Calculations on a C atom (in C7H6O; bonded to H, O and C, and to C of the surface) of reacted benzaldehyde (turned into C8H9O (with CH3 from the slab, on Si)) on amorphous SiO2 with 2.1 OSiMe3 and 2.1 OH per nm² (coverage 0.69 per nm²) with PBEsol ΔSCF on r2SCAN+rVV10 geometries (remark: not checked against measurements; one small patch, and a learned potential made the glass; the surface is metastable, as it has a lower form; other products may be lower) yield a core-level C 1s binding-energy shift (relative to C bonded to H, O and C in gaseous benzaldehyde) of -1.54 eV.